Relaxed structures from a DFT study of interstitial Ni at the As core of the Lomer edge dislocation in GaAs (F-43m)

They can include metastable forms and reference structures, such as a clean host or a free molecule. Learned potentials proposed many of the starting structures, and made any amorphous part.

The defect in the dipole's cell (As280Ga280Ni, charge +1, net moment 0.7 μB), relaxed in r2SCAN:
561
Lattice="19.9079 -20.1493 -2.0116 19.9108 20.1493 1.9971 0 0 16.0337" pbc="T T T"
Ga 19.949 -18.002 -0.008
As 22.043 -16.565 -0.01
As 18.073 -16.51 -0.009
Ga 20.444 -12.251 -0.009
Ga 24.435 -12.287 -0.011
Ga 16.55 -12.141 -0.008
Ga 12.633 -11.977 -0.005
As 26.515 -10.888 -0.011
As 18.536 -10.753 -0.008
As 22.457 -10.814 -0.01
As 10.618 -10.668 -0.003
As 14.64 -10.676 -0.007
Ga 8.628 -6.669 -0.002
Ga 12.603 -6.67 -0.007
Ga 16.507 -6.562 -0.007
Ga 20.377 -6.477 -0.009
Ga 24.386 -6.473 -0.011
Ga 28.476 -6.384 -0.012
Ga 32.589 -6.388 -0.015
As 10.618 -5.361 -0.004
As 6.723 -5.221 -0.002
As 14.511 -5.222 -0.006
As 18.364 -5.036 -0.008
As 22.327 -5.028 -0.011
As 26.363 -4.979 -0.013
As 34.695 -4.978 -0.012
As 30.537 -4.868 -0.017
Ga 9.396 -1.238 -0.004
Ga 11.83 -1.241 -0.003
Ga 5.549 -0.822 -0.002
Ga 15.68 -0.822 -0.006
Ga 1.538 -0.741 -0.001
Ga 19.698 -0.742 -0.008
Ga 23.741 -0.695 -0.006
Ga 37.323 -0.697 -0.014
Ga 27.837 -0.635 -0.005
Ga 33.236 -0.624 -0.013
As 26.778 3.978 1.912
As 19.555 -19.402 1.996
Ga 18.293 -15.095 1.995
Ga 22.259 -15.142 1.995
As 20.33 -13.673 1.995
As 24.348 -13.74 1.994
As 16.477 -13.517 1.997
Ga 18.538 -9.36 1.996
Ga 22.461 -9.369 1.994
Ga 26.506 -9.398 1.993
Ga 10.618 -9.324 1.999
Ga 14.634 -9.331 1.996
As 8.609 -8.011 2.002
As 12.63 -8.012 1.998
As 16.585 -7.931 1.997
As 20.478 -7.9 1.995
As 24.47 -7.932 1.994
As 28.517 -7.881 1.993
Ga 10.611 -4.03 2
Ga 6.838 -3.861 2.002
Ga 14.39 -3.862 1.998
Ga 18.168 -3.624 1.996
Ga 22.142 -3.598 1.994
Ga 26.239 -3.528 1.994
Ga 34.834 -3.522 1.992
Ga 30.547 -3.381 1.986
As 8.788 -2.514 1.999
As 12.441 -2.515 2.003
As 5.115 -2.213 2.002
As 16.116 -2.212 1.998
As 20.057 -2.146 1.997
As 24.069 -2.116 1.997
As 28.261 -2.056 1.982
As 36.992 -2.117 1.99
As 32.835 -2.026 1.992
Ga 8.182 1.908 2.001
Ga 13.043 1.906 2.001
Ga 4.053 2.098 2.003
Ga 17.175 2.096 1.997
Ga 21.187 2.156 1.984
Ga 25.12 2.217 1.991
Ga 35.923 2.207 1.991
Ga 28.779 2.683 1.978
Ga 32.26 2.671 2.004
As 10.616 3.103 2.001
As 6.241 3.465 2.001
As 14.99 3.46 2.002
As 19.093 3.585 1.999
As 23.066 3.646 1.99
As 34.279 3.932 1.992
As 30.526 4.27 1.995
Ga 8.603 7.714 2.001
Ga 12.634 7.714 2
Ga 16.707 7.862 2
Ga 20.697 7.9 1.999
Ga 24.588 8.025 2.001
Ga 28.51 8.177 2.001
As 10.619 9.238 2
As 14.63 9.261 2
As 18.684 9.334 2
As 22.601 9.404 1.997
As 26.505 9.478 1.996
Ga 24.638 13.589 1.996
Ga 16.764 13.679 1.999
Ga 20.768 13.676 1.998
As 18.82 15.124 1.997
As 22.781 15.114 1.997
Ga 19.949 -18.003 4
As 22.043 -16.565 3.999
As 18.073 -16.51 3.999
Ga 20.444 -12.25 3.999
Ga 24.436 -12.286 3.998
Ga 16.55 -12.141 4
Ga 12.633 -11.977 4.001
As 26.515 -10.888 3.998
As 18.536 -10.753 4
As 22.457 -10.814 3.998
As 10.618 -10.668 4.001
As 14.641 -10.677 4
Ga 8.628 -6.669 4.005
Ga 12.603 -6.671 4.001
Ga 16.507 -6.562 4.001
Ga 20.377 -6.477 3.999
Ga 24.386 -6.472 3.998
Ga 28.48 -6.385 3.997
Ga 32.588 -6.387 3.997
As 10.619 -5.361 4.004
As 6.723 -5.221 4.006
As 14.511 -5.222 4.003
As 18.364 -5.036 4
As 22.326 -5.028 3.999
As 26.367 -4.982 3.998
As 34.696 -4.978 3.996
As 30.538 -4.865 3.997
Ga 9.396 -1.239 4.004
Ga 11.83 -1.241 4.006
Ga 5.549 -0.822 4.006
Ga 15.679 -0.823 4.002
Ga 1.539 -0.741 4.007
Ga 19.693 -0.744 4.001
Ga 23.672 -0.7 3.997
Ga 27.861 -0.689 3.999
Ga 37.326 -0.698 3.994
Ga 33.235 -0.617 3.996
As 7.747 0.527 4.005
As 13.484 0.524 4.006
As 3.675 0.695 4.007
As 17.558 0.694 4.003
As 25.68 0.689 4.003
As 21.575 0.766 4.001
As 35.434 0.817 3.993
As 31.755 1.332 3.996
As 29.233 1.351 3.996
Ni 26.466 2.834 3.998
Ga 10.617 4.63 4.005
Ga 6.404 4.908 4.005
Ga 14.827 4.905 4.005
Ga 18.88 5.008 4.003
Ga 22.848 5.051 4.002
Ga 26.665 5.331 3.997
Ga 34.375 5.305 3.995
Ga 30.53 5.571 3.997
As 8.583 6.209 4.005
As 12.651 6.209 4.005
As 16.792 6.407 4.005
As 20.812 6.475 4.003
As 24.653 6.643 4
As 28.521 6.832 3.998
As 32.536 6.837 3.995
Ga 10.621 10.742 4.004
Ga 14.643 10.751 4.004
Ga 18.683 10.781 4.004
Ga 22.602 10.797 4.002
Ga 26.511 10.825 4
As 16.676 12.218 4.003
As 24.559 12.221 4.001
As 12.634 12.267 4.004
As 20.663 12.254 4.002
Ga 22.977 16.525 4.001
Ga 19.01 16.554 4.002
As 21.091 18.003 4
As 19.553 -19.402 6.005
Ga 18.293 -15.095 6.003
Ga 22.259 -15.142 6.003
As 20.33 -13.673 6.003
As 24.348 -13.74 6.002
As 16.477 -13.517 6.004
Ga 18.539 -9.36 6.004
Ga 22.461 -9.369 6.002
Ga 26.506 -9.398 6.002
Ga 10.617 -9.325 6.005
Ga 14.634 -9.331 6.004
As 8.609 -8.011 6.01
As 12.63 -8.013 6.005
As 16.585 -7.931 6.005
As 20.478 -7.9 6.004
As 24.47 -7.932 6.002
As 28.517 -7.881 6.002
Ga 10.611 -4.03 6.008
Ga 6.838 -3.86 6.011
Ga 14.389 -3.862 6.006
Ga 18.167 -3.625 6.004
Ga 22.142 -3.597 6.004
Ga 26.238 -3.528 6.001
Ga 34.833 -3.522 6
Ga 30.547 -3.381 6.009
As 8.788 -2.513 6.008
As 12.441 -2.515 6.012
As 5.115 -2.213 6.011
As 16.116 -2.212 6.007
As 20.057 -2.146 6.005
As 24.069 -2.115 6
As 28.261 -2.056 6.014
As 36.992 -2.116 5.998
As 32.834 -2.026 5.999
Ga 8.183 1.908 6.009
Ga 13.042 1.906 6.009
Ga 4.053 2.098 6.011
Ga 17.175 2.096 6.008
Ga 21.188 2.156 6.017
Ga 25.119 2.215 6.009
Ga 35.923 2.207 5.996
Ga 28.779 2.683 6.015
Ga 32.26 2.67 5.988
As 10.616 3.103 6.009
As 6.241 3.465 6.009
As 14.99 3.46 6.01
As 19.093 3.585 6.009
As 23.066 3.646 6.013
As 34.279 3.932 5.998
As 30.525 4.269 5.998
Ga 8.603 7.715 6.009
Ga 12.634 7.714 6.009
Ga 16.707 7.862 6.009
Ga 20.697 7.9 6.006
Ga 24.588 8.025 5.999
Ga 28.51 8.177 5.995
As 10.619 9.238 6.009
As 14.63 9.261 6.009
As 18.685 9.335 6.008
As 22.601 9.404 6.006
As 26.505 9.478 6.003
Ga 24.638 13.589 6.005
Ga 16.764 13.678 6.008
Ga 20.768 13.676 6.007
As 18.82 15.124 6.006
As 22.781 15.114 6.005
As 26.778 3.977 6.083
Ga 19.95 -18.003 8.009
As 22.044 -16.565 8.007
As 18.073 -16.51 8.008
Ga 20.445 -12.251 8.007
Ga 24.436 -12.287 8.006
Ga 16.551 -12.141 8.008
Ga 12.635 -11.977 8.01
As 26.515 -10.888 8.006
As 18.537 -10.753 8.008
As 22.457 -10.814 8.007
As 10.625 -10.661 8.014
As 14.642 -10.676 8.009
Ga 8.628 -6.669 8.013
Ga 12.603 -6.67 8.008
Ga 16.507 -6.563 8.009
Ga 20.378 -6.476 8.007
Ga 24.386 -6.472 8.007
Ga 28.476 -6.384 8.007
Ga 32.589 -6.388 8.009
As 10.619 -5.361 8.013
As 6.723 -5.221 8.014
As 14.512 -5.222 8.011
As 18.364 -5.036 8.009
As 22.327 -5.027 8.009
As 26.363 -4.979 8.008
As 34.695 -4.978 8.005
As 30.537 -4.868 8.011
Ga 9.395 -1.239 8.013
Ga 11.83 -1.241 8.015
Ga 5.549 -0.822 8.015
Ga 15.679 -0.822 8.011
Ga 1.538 -0.741 8.016
Ga 19.697 -0.742 8.009
Ga 23.741 -0.695 8.004
Ga 37.323 -0.697 8.002
Ga 27.837 -0.635 8.002
Ga 33.236 -0.624 8.004
As 7.747 0.527 8.013
As 13.484 0.524 8.014
As 3.674 0.695 8.015
As 17.559 0.693 8.012
As 21.593 0.746 8.01
As 25.637 0.819 7.997
As 35.43 0.819 8.002
As 29.29 1.336 8.007
As 31.777 1.343 8.003
Ga 10.617 4.63 8.014
Ga 6.404 4.908 8.014
Ga 14.827 4.905 8.014
Ga 18.878 5.008 8.014
Ga 22.838 5.055 8.016
Ga 34.373 5.306 8.001
Ga 30.529 5.571 8.001
As 8.583 6.209 8.013
As 12.651 6.209 8.013
As 16.791 6.408 8.014
As 20.806 6.48 8.014
As 24.636 6.659 8.013
As 32.535 6.838 8.002
As 28.534 6.859 8.009
Ga 10.622 10.742 8.014
Ga 14.643 10.751 8.013
Ga 18.684 10.781 8.012
Ga 22.604 10.796 8.011
Ga 26.512 10.823 8.008
As 16.677 12.218 8.012
As 24.56 12.22 8.009
As 12.635 12.267 8.014
As 20.665 12.253 8.011
Ga 22.977 16.526 8.009
Ga 19.01 16.555 8.01
As 21.09 18.003 8.009
Ga 26.663 5.383 8.075
As 19.552 -19.402 10.013
Ga 18.293 -15.095 10.012
Ga 22.26 -15.142 10.011
As 20.33 -13.673 10.011
As 24.349 -13.74 10.01
As 16.479 -13.516 10.013
Ga 18.539 -9.36 10.013
Ga 22.461 -9.369 10.011
Ga 26.505 -9.398 10.011
Ga 10.622 -9.318 10.016
Ga 14.635 -9.331 10.013
As 8.61 -8.009 10.019
As 12.634 -8.008 10.015
As 16.586 -7.931 10.014
As 20.478 -7.899 10.012
As 24.469 -7.932 10.011
As 28.516 -7.881 10.011
Ga 10.611 -4.03 10.017
Ga 6.838 -3.861 10.019
Ga 14.389 -3.863 10.015
Ga 18.167 -3.625 10.013
Ga 22.14 -3.594 10.012
Ga 26.229 -3.523 10.011
Ga 34.831 -3.523 10.009
Ga 30.535 -3.368 10.011
As 8.788 -2.514 10.016
As 12.441 -2.515 10.02
As 5.115 -2.213 10.019
As 16.116 -2.213 10.015
As 20.055 -2.147 10.013
As 24.068 -2.114 10.01
As 36.99 -2.116 10.007
As 28.231 -2.028 10.013
As 32.83 -2.025 10.009
Ga 8.183 1.908 10.018
Ga 13.044 1.906 10.018
Ga 4.053 2.098 10.02
Ga 17.178 2.096 10.016
Ga 21.194 2.146 10.014
Ga 25.131 2.202 10.005
Ga 35.924 2.207 10.005
Ga 28.797 2.681 10.005
Ga 32.263 2.681 10.007
As 10.616 3.102 10.018
As 6.241 3.465 10.017
As 14.992 3.46 10.018
As 19.099 3.582 10.016
As 23.072 3.639 10.016
As 26.772 3.933 10.016
As 34.284 3.935 10.007
As 30.529 4.279 10.009
Ga 8.603 7.714 10.018
Ga 12.634 7.714 10.018
Ga 16.707 7.862 10.018
Ga 20.696 7.902 10.018
Ga 24.587 8.027 10.023
Ga 28.52 8.187 10.017
As 10.619 9.238 10.018
As 14.63 9.261 10.017
As 18.684 9.335 10.018
As 22.6 9.407 10.018
As 26.506 9.479 10.013
Ga 24.638 13.589 10.013
Ga 16.764 13.679 10.016
Ga 20.767 13.677 10.014
As 18.82 15.125 10.014
As 22.781 15.114 10.013
Ga 19.95 -18.003 12.017
As 22.044 -16.565 12.015
As 18.073 -16.51 12.016
Ga 20.444 -12.251 12.016
Ga 24.435 -12.287 12.015
Ga 16.551 -12.141 12.018
Ga 12.635 -11.976 12.02
As 26.514 -10.888 12.014
As 18.536 -10.753 12.017
As 22.457 -10.814 12.015
As 10.625 -10.661 12.018
As 14.642 -10.676 12.018
Ga 8.628 -6.669 12.023
Ga 12.604 -6.67 12.02
Ga 16.507 -6.563 12.018
Ga 20.378 -6.475 12.016
Ga 24.385 -6.471 12.015
Ga 28.474 -6.383 12.014
Ga 32.586 -6.384 12.014
As 10.619 -5.361 12.022
As 6.723 -5.221 12.024
As 14.512 -5.222 12.021
As 18.364 -5.036 12.017
As 22.327 -5.026 12.016
As 26.362 -4.978 12.015
As 34.694 -4.978 12.013
As 30.53 -4.861 12.014
Ga 9.395 -1.239 12.021
Ga 11.83 -1.241 12.023
Ga 5.548 -0.822 12.023
Ga 15.68 -0.822 12.019
Ga 1.537 -0.741 12.024
Ga 19.698 -0.742 12.018
Ga 23.738 -0.697 12.016
Ga 37.321 -0.697 12.011
Ga 27.826 -0.623 12.015
Ga 33.233 -0.621 12.012
As 7.747 0.527 12.021
As 13.484 0.524 12.023
As 3.674 0.695 12.024
As 17.559 0.693 12.02
As 21.593 0.746 12.018
As 25.63 0.822 12.017
As 35.428 0.82 12.01
As 29.283 1.347 12.014
As 31.771 1.346 12.013
Ga 10.617 4.63 12.022
Ga 6.405 4.907 12.022
Ga 14.829 4.905 12.022
Ga 18.883 5.005 12.02
Ga 22.851 5.056 12.018
Ga 26.682 5.311 12.014
Ga 34.376 5.307 12.012
Ga 30.529 5.58 12.013
As 8.584 6.209 12.022
As 12.652 6.208 12.021
As 16.794 6.406 12.021
As 20.813 6.476 12.02
As 24.667 6.637 12.017
As 28.521 6.843 12.015
As 32.538 6.84 12.012
Ga 10.62 10.742 12.022
Ga 14.643 10.75 12.022
Ga 18.682 10.782 12.021
Ga 22.601 10.802 12.018
Ga 26.512 10.826 12.016
As 16.675 12.219 12.021
As 24.56 12.222 12.018
As 12.634 12.266 12.023
As 20.662 12.256 12.019
Ga 22.976 16.526 12.018
Ga 19.008 16.555 12.019
As 21.09 18.003 12.017
As 19.553 -19.402 14.021
Ga 18.293 -15.095 14.021
Ga 22.259 -15.142 14.02
As 20.33 -13.673 14.02
As 24.348 -13.74 14.019
As 16.477 -13.517 14.022
Ga 18.538 -9.36 14.021
Ga 22.461 -9.369 14.019
Ga 26.505 -9.398 14.018
Ga 10.617 -9.325 14.026
Ga 14.634 -9.33 14.022
As 8.608 -8.011 14.027
As 12.63 -8.013 14.024
As 16.585 -7.931 14.022
As 20.478 -7.899 14.02
As 24.469 -7.932 14.018
As 28.516 -7.881 14.018
Ga 10.611 -4.029 14.025
Ga 6.838 -3.86 14.028
Ga 14.39 -3.861 14.024
Ga 18.167 -3.625 14.021
Ga 22.14 -3.594 14.02
Ga 26.229 -3.522 14.018
Ga 34.831 -3.523 14.017
Ga 30.535 -3.368 14.018
As 8.788 -2.513 14.024
As 12.441 -2.515 14.028
As 5.115 -2.213 14.028
As 16.117 -2.212 14.024
As 20.055 -2.147 14.022
As 24.068 -2.114 14.021
As 36.99 -2.115 14.016
As 28.232 -2.028 14.017
As 32.83 -2.025 14.016
Ga 8.183 1.908 14.026
Ga 13.044 1.906 14.026
Ga 4.053 2.098 14.028
Ga 17.178 2.096 14.023
Ga 21.194 2.146 14.021
Ga 25.132 2.202 14.03
Ga 35.924 2.207 14.015
Ga 28.797 2.681 14.022
Ga 32.263 2.681 14.018
As 10.616 3.102 14.026
As 6.241 3.465 14.026
As 14.992 3.46 14.027
As 19.099 3.582 14.025
As 23.072 3.639 14.022
As 26.772 3.933 14.012
As 34.284 3.935 14.016
As 30.529 4.279 14.018
Ga 8.603 7.714 14.026
Ga 12.634 7.714 14.025
Ga 16.707 7.861 14.025
Ga 20.696 7.902 14.022
Ga 24.587 8.027 14.01
Ga 28.52 8.187 14.011
As 10.619 9.237 14.026
As 14.631 9.259 14.025
As 18.684 9.335 14.024
As 22.6 9.406 14.019
As 26.506 9.479 14.02
Ga 24.638 13.589 14.022
Ga 16.763 13.679 14.025
Ga 20.767 13.677 14.024
As 18.819 15.125 14.023
As 22.781 15.114 14.022
As 7.747 0.527 16.03
As 13.484 0.524 16.031
As 3.674 0.695 16.032
As 17.559 0.693 16.028
As 21.593 0.746 16.025
As 25.638 0.819 16.038
As 35.43 0.819 16.019
As 29.29 1.336 16.02
As 31.777 1.343 16.023
Ga 10.617 4.63 16.03
Ga 6.404 4.907 16.03
Ga 14.827 4.905 16.03
Ga 18.878 5.008 16.027
Ga 22.838 5.055 16.021
Ga 34.373 5.306 16.022
Ga 26.663 5.383 15.953
Ga 30.529 5.571 16.026
As 8.583 6.209 16.03
As 12.651 6.208 16.03
As 16.791 6.407 16.03
As 20.806 6.48 16.026
As 24.636 6.659 16.021
As 32.535 6.839 16.021
As 28.534 6.859 16.02
Ga 10.621 10.742 16.029
Ga 14.644 10.75 16.028
Ga 18.684 10.781 16.029
Ga 22.604 10.795 16.026
Ga 26.512 10.823 16.025
As 16.677 12.218 16.029
As 24.56 12.22 16.026
As 12.635 12.266 16.027
As 20.665 12.253 16.027
Ga 22.976 16.526 16.026
Ga 19.008 16.555 16.027
As 21.09 18.003 16.026
